Task: estimate the DFT (r2SCAN) result for Th2Ir2C (space group P-3m1).
Answer: net magnetization 0.00 μB per atom

Q: What does DD-r2SCANH with spin-orbit coupling give for Cd3LiCsO4 (space group Cm)?
A: The theoretical E_g is 2.44 eV.

Q: What does DFT (r2SCAN) give for PbMg4SrSb2 (space group R-3m) (NM calculation)?
A: The mean atomic volume is 28.9 Å³/atom.

Q: What does DFT (r2SCAN) give for Mg2NiH6 (space group Fm-3m)?
A: The enthalpy of formation is -0.12 eV per atom.

Q: What does DFT (r2SCAN) give for RhMn3 (space group Immm)?
A: The ρ is 7.93 g/cm^3, the energy above the convex hull of competing phases is 17 meV/atom, the cohesive energy is 4.10 eV per atom and the density of states at the Fermi level is 0.54 per eV per atom.

Q: What does DFT (r2SCAN) give for Li2Cu2ThS4 (space group R-3m)?
A: The ρ is 4.82 g/cm^3, the energy above the convex hull of competing phases is 136 meV/atom and the cohesive energy is 4.42 eV per atom.

Task: estimate the DFT (PBE) result for TiLa3Sb5 (space group P63/mcm).
Answer: enthalpy of formation -1.01 eV per atom

Q: What does DFT (r2SCAN) give for InSBr (space group P21/c)?
A: The mean atomic volume is 28.3 Å³/atom.

Task: estimate the DFT (r2SCAN) result for Sn3Ru4Mg (space group R-3m).
Answer: mean atomic volume 16.0 Å³/atom

Task: estimate the DFT (PBEsol) result for Cr3Mg2Li3O8 (space group F222).
Answer: theoretical E_g 1.86 eV

Q: What does hybrid DFT (HSE06) give for KRbCsSb (space group F-43m)?
A: The theoretical direct band gap is 1.72 eV.

Q: What does hybrid DFT (HSE06) give for Tb8Ba3C4Cl14 (space group P-3) (remark: 4f levels left out)?
A: The theoretical E_g is 1.58 eV.

Task: estimate the r2SCAN+rVV10 result for Mn2Cu3O4F2 (space group C2/m).
Answer: ferromagnetic stabilization energy relative to the lowest competing magnetic order 81.9 meV per magnetic atom

Q: What does hybrid DFT (HSE06) give for LaSiTe3 (space group P21/c)?
A: The theoretical direct band gap is 2.23 eV.

Q: What does DFT (r2SCAN) give for Al2LiKS4 (space group I-4)?
A: The ρ is 2.09 g/cm^3, the energy above the convex hull of competing phases is 95 meV/atom and the cohesive energy is 4.09 eV per atom.

Q: What does r2SCAN+rVV10 give for AgIn2AsTe2 (space group I-4m2)?
A: The bulk modulus B_0 is 49 GPa.

Q: What does a study of an altermagnet's splitting in HSE06 (with r2SCAN's k-mesh correction) give for BaMnO2 (space group Ima2)?
A: The average altermagnetic spin splitting (HSE06) is 0.028 eV.

Q: What does DFT (PBE) give for SnSc5S4 (space group R-3m) (NM calculation)?
A: The bulk modulus B_0 is 89 GPa.

Q: What does HSEsol give for Li3TlO3 (space group P21/c)?
A: The theoretical E_g is 2.27 eV.

Task: estimate the r2SCAN with spin-orbit coupling in second variation result for TaMnGe (space group Pnma).
Answer: orbital moment m_L of the most magnetic atom calculated with r²SCAN 0.057 μ_B

Task: estimate the hybrid DFT (HSE06) result for NaMnPd2O6 (space group C2/m).
Answer: enthalpy of formation -0.96 eV per atom

Task: estimate the r2SCAN+U result for Tc2MnSrO6 (space group Pc).
Answer: theoretical direct band gap 1.36 eV

Q: What does r2SCAN+D4 give for PtBrCl (space group P21)?
A: The enthalpy of formation is -0.43 eV per atom.

Task: estimate the r2SCANh result for La4O4Se3 (space group Amm2).
Answer: net magnetization 0.00 μB per atom

Q: What does r2SCAN+rVV10 give for GaMnLi4Sb3 (space group Pmmn)?
A: The ρ is 4.33 g/cm^3 and the cohesive energy is 2.88 eV per atom.

Task: estimate the r2SCAN+U+rVV10 result for FeCsI4 (space group I-4).
Answer: largest local moment 3.82 μ_B, μ_0M_s 0.00 T and ferromagnetic stabilization energy relative to the lowest competing magnetic order -14 meV per magnetic atom

Task: estimate the r2SCAN+rVV10 result for ordered CsI0.8Br0.2 (space group P4/m).
Answer: net magnetization 0.00 μB per atom

Q: What does DFT (PBE) give for Cs2CrO4 (space group P-3m1)?
A: The theoretical E_g is 3.02 eV.

Q: What does r2SCAN+rVV10 give for InEuBS3 (space group P-6)?
A: The mean atomic volume is 23.5 Å³/atom.

Q: What does DFT (r2SCAN) give for Ni4KAs3 (space group P4/mmm)?
A: The ρ is 5.94 g/cm^3, the energy above the convex hull of competing phases is 22 meV/atom, the cohesive energy is 3.87 eV per atom and the density of states at the Fermi level is 0.62 per eV per atom.

Task: estimate the r2SCAN+rVV10 result for MnO (space group I-4m2).
Answer: enthalpy of formation -1.93 eV per atom
As measured, MnO (manganosite, Fm-3m) has a formation enthalpy of -385.22 kJ/mol, or -1.9963 eV/atom (298 K, calorimetry).

Task: estimate the r2SCAN+U result for CoTiF6 (space group R-3).
Answer: ρ 3.50 g/cm^3 and energy above the convex hull of competing phases -47 meV/atom